Calculated properties

*SiFI3 → *SiI3 + *F on TaSi2(10-12) (Si-terminated) by optB88-vdW//rev-vdW-DF2 (remark: not checked against measurements) => Δ$_{r}$E for separately adsorbed species -0.82 eV
otherwise uncovered (2×1) Si(001) with SB steps in the rebonded configuration, reaction H* + H* → H2(g) (recombinative desorption) at the two atoms of the upper terrace's last dimer (Ge-H and Ge-H), periodic surface cell, 4.73 nm² by rev-vdW-DF2//r²SCAN+rVV10 (remark: not checked against measurements; a structure isn't fully relaxed; the steps were kept buckled, though a level form with spins is lower in some methods) => net reaction energy to the desorbed, separated products 0.89 eV, reaction energy to the adsorbed products, before desorption 0.84 eV, desorption energy of the gaseous product 0.06 eV
elementary step CH$_{3}$O* + * → CH$_{3}$* + O* on Al$_{3}$Ta(110) with Al termination by optB88-vdW//rev-vdW-DF2 (remark: not checked against measurements) => Δ$_{r}$E for separately adsorbed species -0.89 eV
elementary step BH$_{2}$F* + * → BH$_{2}$* + F* on Rh(211) by rev-vdW-DF2 (remark: not checked against measurements) => Δ$_{r}$E for separately adsorbed species 0.49 eV
α-quartz SiO2(10-10) with 7.6 vicinal silanols per nm², reaction O-H* + SiMe3(NMe2) → O-SiMe3* + HNMe2 (first ligand exchange), periodic surface cell, 1.31 nm² by HSE06-D3(BJ)//r²SCAN+rVV10 (remark: not checked against measurements; other bonds change too) => reaction energy from separated reactants to separated products -0.83 eV, reaction energy excluding product desorption (separated reactants to adsorbed products) -1.83 eV, desorption energy of the gaseous product 1.00 eV
the reaction Al(CH3CH(CH2)CH3)2F* → Al(CH3CH(CH2)CH3)2* + F* on Al/Co-terminated CoAl(110) by r²SCAN+rVV10//rev-vdW-DF2 (remark: this method puts whole depositions too far uphill; the slab's lower magnetic state isn't used) => Δ$_{r}$E for separately adsorbed species 0.41 eV
scission of surface-bound Co(CO)$_{2}$(NO) into surface-bound Co(CO)(NO) and CO on the Co/Si termination of CoSi(100) by rev-vdW-DF2 (remark: this method puts whole depositions too far uphill) => Δ$_{r}$E for separately adsorbed species -0.51 eV
clean molybdenum (110) surface, reaction MoO2Cl2 → MoO2Cl* + Cl* at a full inhibitor layer of bis(dimethylamino)dimethylsilane (bound by SiMe2(NMe2)2 → SiC6H17N2* + ½ H2; 2.0 per nm²), simulation cell cross-section 1.54 nm² by optB88-vdW//r²SCAN+rVV10 (remark: not checked against measurements; the inhibitors move aside, over an unknown barrier) => ΔE$_{r}$ for forming the adsorbed products from the non-interacting reactants -4.53 eV
the reaction cyclo[CH(SiI)CHCHCHCH]* → (Cp)* + SiI* on Si-terminated tetragonal MoSi2(112) by r²SCAN+rVV10//rev-vdW-DF2 (remark: not checked against measurements; the surface itself rearranges) => Δ$_{r}$E for separately adsorbed species 0.49 eV
the reaction CHCNCH* → CHNC* + CH* on Ir(111) by optB88-vdW//rev-vdW-DF2 (remark: not checked against measurements) => Δ$_{r}$E for separately adsorbed species 0.11 eV
CHNH$_{2}$(ads) → CNH$_{2}$(ads) + H(ads) on Si-terminated IrSi(011) (axes b < a < c) by RPBE//rev-vdW-DF2 (remark: not checked against measurements) => Δ$_{r}$E for separately adsorbed species 0.11 eV
amorphous Ta2O5, reaction Ta-O + HF → Ta-F + H-O of one molecule with one Ta-O bond, at one 2.01 Å bond picked for a low transition state, with the attacked Ta bonded to 5 O, and the leaving O to 3 Ta at angles of 100° and 141° to the bond by r²SCAN+rVV10 (remark: this method missed its lab check on reaction energies; a learned potential made the glass; the search is unsure in glasses with a metal; the attacked bond doesn't fully break) => overall reaction energy from the free gas molecule and guest-free glass to the product (negative if downhill) -0.69 eV
*CH$_{3}$O → *HCHO + *H on the Al/Ir-terminated IrAl(110) facet by optB88-vdW//rev-vdW-DF2 (remark: not checked against measurements) => Δ$_{r}$E for separately adsorbed species 0.15 eV
the reaction CCCCC* → CCCC* + C* on Si-terminated NiSi2(111) by rev-vdW-DF2 (remark: not checked against measurements; the surface itself rearranges) => Δ$_{r}$E for separately adsorbed species 1.12 eV
reaction TaI* → Ta* + I* on N-terminated ε-TaN(10-11) by rev-vdW-DF2 (remark: this method puts whole depositions too far uphill) => Δ$_{r}$E for separately adsorbed species 0.25 eV
*AlClI → *AlCl + *I on the Al/Ni-terminated NiAl(110) facet by RPBE//rev-vdW-DF2 (remark: this method puts whole depositions too far uphill) => Δ$_{r}$E for separately adsorbed species -0.06 eV
*CH$_{3}$CH$_{2}$CH$_{2}$ → *CH$_{3}$CH$_{2}$CH + *H on the N/Ti-terminated TiN(100) facet by rev-vdW-DF2 (remark: not checked against measurements) => Δ$_{r}$E for separately adsorbed species 1.31 eV
CH$_{2}$CH* dissociation into CH$_{2}$* and CH* on W(110) by RPBE//rev-vdW-DF2 (remark: not checked against measurements) => Δ$_{r}$E for separately adsorbed species -0.64 eV
clean copper (111) surface, reaction Mo(cht)(CO)3 → Mo(cht)(CO)2* + CO* (Mo(cht)(CO)3 = tricarbonyl(cycloheptatriene)molybdenum), simulation cell cross-section 0.88 nm² by rev-vdW-DF2//r²SCAN+rVV10 (remark: not checked against measurements) => energy change from isolated reactants to adsorbed products, surface annealed -1.35 eV
otherwise H-covered diamond(001)-2×1, reaction Cl* + H* → HCl(g) (recombinative desorption) at the two atoms of one dimer (C-Cl and C-H), 1.01 nm² cell by RPBE//r²SCAN+rVV10 (remark: not checked against measurements) => net reaction energy to the desorbed, separated products 2.41 eV
the reaction Ru(CH3)Cp(CO)2* → Ru(CH3)(CO)2* + (Cp)* on Ru(0001) by optB88-vdW//rev-vdW-DF2 (remark: this method puts whole depositions too far uphill) => Δ$_{r}$E for separately adsorbed species -0.91 eV
*TiI4 + *AlH3 → *AlH3I + *TiI3 on Al-terminated Al3Ti(110) by optB88-vdW//rev-vdW-DF2 (remark: this method puts whole depositions too far uphill) => Δ$_{r}$E for separately adsorbed species -0.06 eV
H-terminated Si(100)-(2×1), one H per surface dimer atom, reaction [C4H9O3P]H* + Ru(EtCp)2 → [C4H9O3P]Ru(EtCp)* + EtCpH (Ru(EtCp)2 = bis(ethylcyclopentadienyl)ruthenium) at a full inhibitor layer of butylphosphonic acid (bound by BuPO3H2 + H* → PC4H10O3* + H2; 5.1 per nm²), less one molecule per cell,, simulation cell cross-section 1.18 nm² by HSE06-D3(BJ)//r²SCAN+rVV10 (remark: not checked against measurements) => ΔE$_{r}$ for forming the adsorbed products from the non-interacting reactants 2.12 eV, reaction energy from the separated reactants to the separated products 3.04 eV
Nb(110) with 3.3 F per nm² on its terrace, etch step *NbO + *F → NbOF(g) (the Nb is an adatom, and takes F from the terrace), 1.23 nm² cell by r²SCAN+rVV10 (remark: not checked against measurements; the open-shell product is less sure) => energy change of reaction through to fully separated products 5.27 eV, product desorption energy 5.01 eV, desorption energy of the gaseous product from its lowest adsorbed form found 5.47 eV